According to GW (G0W0@r2SCAN), monoclinic LaS2 has a computed energy band gap of 1.6 eV.